CaCoNiB2 [I-4m2] / r²SCAN / formation enthalpy: -0.33 eV atom⁻¹
Cu2F6NiTl2 [C2/m, monoclinic] / r2SCAN+U / formation enthalpy: -1.74 eV atom⁻¹